Compound & Space group & Method & Remark & Formation enthalpy [eV per atom] \\
\hline
Bi5SbTe2S7 & Cm, #8 & r2SCAN+D4 & doubtful: it includes the strain energy of another functional's geometry & -0.40 \\